[r²SCAN] amorphous InGaZnO4 cooled from the melt at 3 K/ps, H atom (neighbours Ga at 1.62 Å (which has 3 O), Zn at 1.96 Å (4 O); nearest O at 2.50 and 2.75 Å) at an O vacancy holding one H (charge 0; as H on metal; the missing O was bonded to 1 In, 1 Ga and 2 Zn; nearest metals Ga at 2.0 Å, In at 2.1 Å, Zn at 2.1 Å, Ga at 2.9 Å and Zn at 3.3 Å) (remark: not checked against measurements; a learned potential made the glass; this form is never the stable one in HSE06): isotropic ¹H hyperfine coupling = 37.1 MHz, principal ¹H hyperfine value (smallest in size) = 32.9 MHz, principal ¹H hyperfine value (middle in size) = 35.2 MHz, principal ¹H hyperfine value (largest in size) = 43.1 MHz
[HSE06 on r2SCAN geometries] amorphous mixed oxide of indium, gallium and zinc in the atomic proportions 1:1:2, H atom (neighbours Zn at 1.64 Å (which has 3 O), Zn at 1.84 Å (4 O); nearest O at 2.31 and 2.56 Å) at an O vacancy with one H 3.6 Å away (charge 0; as H on metal; the missing O was bonded to 1 In, 1 Ga and 2 Zn; the metals nearest to the vacant site are In at 2.0 Å, In at 2.0 Å, Zn at 2.1 Å, Ga at 2.6 Å and Zn at 3.3 Å) (remark: not checked against measurements; a learned potential made the glass; it may ionize in a larger cell; this form is never the stable one in HSE06): isotropic ¹H hyperfine coupling = 9.7 MHz, principal ¹H hyperfine value (smallest in size) = 8.7 MHz, principal ¹H hyperfine value (middle in size) = 9.2 MHz, principal ¹H hyperfine value (largest in size) = 11.1 MHz
[HSE06 on r2SCAN geometries] amorphous mixed oxide of indium, gallium and zinc in the atomic proportions 1:2:1, H atom (neighbours Zn at 1.80 Å (which has 4 O), In at 1.97 Å (5 O), In at 2.34 Å (5 O); nearest O at 2.27 and 2.35 Å) at an O vacancy holding one H (charge 0; as H on metal; the missing O was bonded to 1 In, 2 Ga and 1 Zn; nearest metals Ga at 1.8 Å, In at 1.9 Å, Zn at 2.6 Å, Ga at 2.6 Å and In at 3.6 Å) (remark: not checked against measurements; a learned potential made the glass; this form is never the stable one in HSE06): isotropic ¹H hyperfine coupling = 101 MHz, principal ¹H hyperfine value (smallest in size) = 97.0 MHz, principal ¹H hyperfine value (middle in size) = 98.0 MHz, principal ¹H hyperfine value (largest in size) = 107 MHz